Simulation summary

- α-quartz SiO$_{2}$, Fe in an interstitial position, μ$_{tot}$(q = 0) = 4 μB, μ$_{tot}$(q = -1) = 3 μB: HISS (remark: one vibration describes it poorly; such values missed their lab check) Huang–Rhys factor in charge state 0, starting from the geometry of charge state -1 44, 1D effective phonon energy ħΩ, charge 0, 0/-1 CCD 26 meV, Huang–Rhys factor in charge state -1, starting from the geometry of charge state 0 32, 1D effective phonon energy ħΩ, charge -1, 0/-1 CCD 28 meV, full width at half maximum of the emission band at 0 K for hole capture at charge -1 0.51 eV